## Zr3Pd4P4 (space group I-42m)
PET-OMAD-S (machine-learned potential) results
formation enthalpy: -0.90 eV/atom